DFT results

At the PET-OMAD-S+D3(BJ) (machine-learned potential) level, YSc4AlN6 [Pmmm] shows a lowest optical-branch frequency at the BZ center (negative for an imaginary mode) of -107.6 cm⁻¹.